DFT results

Calculations on the etch step (*O)3SiF + CHF3(g) → (*O)2SiF2 + *OCHF2 (CHF3 breaking the Si-O back bond) on a-SiO2 (4.1 OH/nm²) (central Si with r(Si–F) = 1.58 Å and r(Si–O) = 1.60, 1.61, 1.63 Å before reaction, scissile bond 1.63 Å, A_cell = 1.45 nm²) with r²SCAN+rVV10 (remark: one patch of a glass that a learned potential made; one site of one small amorphous model; the reference surface relaxed to a lower form; the surface is metastable, as it has a lower form) yield a ZPE correction to the reactant adsorption energy of 0.02 eV and a zero-point vibrational energy (ZPVE) contribution to the reaction energy from isolated reactants to product of 0.02 eV.